DFT results

r2SCAN+rVV10 gives P63/mmc Sm(0001) on Fm-3m Ir(111) a work of separation of 4.59 J/m², a shortest distance across of 2.61 Å and a contact potential of -2.23 eV.

r2SCAN+rVV10 with HSE06 band edges predicts that a bilayer with W0.5Mo0.5S2 on top of molybdenum sulfide selenide has an electron barrier from the lower sheet into the upper of 0.346 eV.

r2SCAN+rVV10 with HSE06 band edges predicts that ε-GaSe(0001) covered by SnSb2Te4(0001) has a valence offset (film less substrate) of 0.673 eV and a conduction offset (film less substrate) of -0.890 eV.

r2SCAN+rVV10 with HSE06 band edges predicts that a bilayer with platinum diselenide on top of indium monoselenide has an electron barrier from the lower sheet into the upper of -0.0417 eV.

Experimentally, NbSn2 (Fddd) has a density of 8.08 g/cm³. DFT-PBEsol gives NbSn2 in Fddd a density of 8.34 g/cm³, an energy above competing phases of -46 meV/atom and a states at Fermi level of 0.55 per eV per atom.

r2SCAN+rVV10 predicts that I-42d CuInTe2(001) on Fd-3m Si(100) has a shortest distance across of 2.36 Å.

r2SCAN+rVV10 predicts that tellurium trioxide (0001) with a platinum(111) overlayer has a shortest distance across of 1.96 Å and an interface dipole of -2.64 eV.

DFT-r2SCAN gives Au-doped Cu at 550 K a free energy of segregation to grain boundaries of -0.324 eV, a segregation energy at the deepest site of -0.631 eV and a volume added per dissolved atom of 7.04 Å³.

r2SCAN+rVV10 with HSE06 band edges predicts that F-43m AlP(100) on P-4m2 AlInAs2(001) [zincblende (100)] has a valence offset (film less substrate) of -0.434 eV and a conduction offset (film less substrate) of 0.433 eV.

HSE06 with spin–orbit coupling gives Ga0.5In0.5P/Al0.5Ga0.5As0.75P0.25 (substrate: GaAs(001)) an electron barrier from the first layer into the second of 0.0847 eV, a hole barrier from the first layer into the second of -0.125 eV, a calculated first layer's gap of 1.94 eV and a calculated second layer's gap of 1.90 eV.

r2SCAN+rVV10 predicts that niobium digermanide (10-10) with a Nb3B4(101) overlayer has a work of separation of 3.67 J/m², a shortest distance across of 2.21 Å and a contact potential of 0.233 eV.

r2SCAN+rVV10 gives ruthenium(0001) with an Ir4Si5(001) overlayer a work of separation of 4.11 J/m², a shortest distance across of 2.22 Å and a contact potential of -0.757 eV.

a dielectric-dependent hybrid with spin–orbit coupling gives BaSn0.5Zr0.5O3/lanthanum scandate (substrate: BaSn0.5Zr0.5O3(001)) (remark: this method failed a lab check: barrier for electrons) an electron barrier from the first layer into the second of -0.0213 eV.

r2SCAN+rVV10 predicts that body-centered cubic tungsten(111) with an arsenic(0001) overlayer has a work of separation of 3.25 J/m², a shortest distance across of 2.55 Å and a contact potential of 0.428 eV.

r2SCAN+rVV10 gives gallium antimonide (110) with a hafnium nitride (100) overlayer a shortest distance across of 2.86 Å and an interface dipole of -2.53 eV.

r2SCAN+rVV10 with HSE06 band edges gives the chromium(100)/indium monoselenide (0001) (P63/mmc) contact (remark: this method failed a lab check: a barrier's change between two metals on one substrate) an electron barrier of 0.627 eV and a hole barrier of 0.494 eV.

r2SCAN+rVV10 gives CaNb2O4(010) with a tetragonal molybdenum dioxide (101) overlayer (remark: this method failed a lab check: work of separation) a work of separation of 1.28 J/m².

r2SCAN+rVV10 with HSE06 band edges gives the rhombohedral trifluoride-type aluminum fluoride (10−10)–gold(111) interface an electron barrier of 3.03 eV.

r2SCAN+rVV10 with HSE06 band edges predicts that indium phosphide (110) covered by AlInAs2(100) [zincblende (110)] has a valence offset (film less substrate) of 0.256 eV and a conduction offset (film less substrate) of 0.272 eV.

r2SCAN+rVV10 predicts that Pm-3m SrTiO3(100) on Fd-3m MgAl2O4(100), fit 2 has a shortest distance across of 1.85 Å.

r2SCAN+rVV10 gives rhombohedral alumina(0001) with an iridium(111) overlayer a shortest distance across of 2.46 Å and an interface dipole of 1.81 eV.

r2SCAN+rVV10 predicts that gallium arsenide (110) with a SrTl(110) overlayer has a shortest distance across of 3.11 Å and an interface dipole of -1.42 eV.

r2SCAN+rVV10 with HSE06 band edges gives zinc oxide (10-10) covered by gallium fluoride (01-12) a valence offset (film less substrate) of -4.40 eV and a conduction offset (film less substrate) of 0.840 eV.

r2SCAN+rVV10 gives Pnma Cr3C(001) on Pm-3m LaSn3(100) a work of separation of 3.37 J/m², a shortest distance across of 2.60 Å and a contact potential of -0.0413 eV.

r2SCAN+rVV10 with HSE06 band edges predicts that NaRhO2(10-14) covered by barium sulfide (100) has a valence offset (film less substrate) of -0.529 eV and a conduction offset (film less substrate) of -0.711 eV.

r2SCAN+rVV10 predicts that beryllium sulfide (111)A with a boron arsenide (111)B overlayer, lattice match 4 has a work of separation of 2.83 J/m² and a shortest distance across of 2.10 Å.

r2SCAN+rVV10 gives GeAsSe(001) with a Sc3InN(100) overlayer a shortest distance across of 2.58 Å and an interface dipole of -1.74 eV.

r2SCAN+rVV10 with HSE06 band edges predicts that P63/mmc AuSn(10-11) on C2/m HgCdO2(100) (remark: this method failed a lab check: a barrier's change between two metals on one substrate) has an electron barrier of 0.0700 eV and a hole barrier of 1.78 eV.

r2SCAN+rVV10 with HSE06 band edges predicts that a bilayer with hafnium diselenide on top of platinum ditelluride (remark: unreliable, as it has next to no gap) has an electron barrier from the lower sheet into the upper of -0.703 eV.

r2SCAN+rVV10 with HSE06 band edges gives a bilayer with cadmium chloride on top of BiClTe an electron barrier from the lower sheet into the upper of 0.873 eV.

r2SCAN+rVV10 predicts that titanium dioxide (100) (P42/mnm) with a zinc fluoride (101) overlayer has a work of separation of 1.82 J/m², a shortest distance across of 1.97 Å and an interface dipole of -0.499 eV.

r2SCAN+rVV10 with HSE06 band edges gives gallium antimonide (110) covered by titanium dioxide (110) (P42/mnm) a valence offset (film less substrate) of -2.41 eV and a conduction offset (film less substrate) of 0.345 eV.